Simulation summary

We ran r²SCAN on In₃Sn₂ (space group P3̄m1) and found that its density is 6.654 g/cm³, its mean distance to the nearest neighbour is 3.029 Å, its lattice constant a is 4.634 Å, its lattice constant c is 7.807 Å and its mean distance from the Sn site to its 7 nearest neighbours is 3.082 Å. When AgB₂LiS₄ (space group I4̄) is calculated with rMS-RPBEl, the volume is 15.8 Å³ per atom. When AgGa₂LiSe₄ (space group I4̄2m) is calculated with PBEsol, the energy of formation is -0.63 eV per atom. When In₄N₃P (space group Cm) is calculated with GFN1-xTB (tight binding), the volume is 19.7 Å³ per atom. We ran vdW-DF3-opt1 on Pt₅SbSn (space group P4/mmm) and found that its volume is 17.6 Å³ per atom. We ran PBEsol on antiperovskite La3InO (space group Pm-3m) (+0.75% uniaxial strain along [110]) and found that its volume is 25.3 Å³ per atom. When BeMg₃SSeTe₂ (space group Cm) is calculated with HSE06 (remark: doubtful: it includes the strain energy of another functional's geometry), the energy of mixing from BeMg3SeTe3 and BeMg3SeS3 in the Cm structure is 91.42 meV/atom. When Hf₂OTi₂ (space group P4/mmm) (on the lattice of Hf2Zr2O) is calculated with BEEF-vdW (remark: without LO-TO splitting), the top optical phonon is 395 cm⁻¹.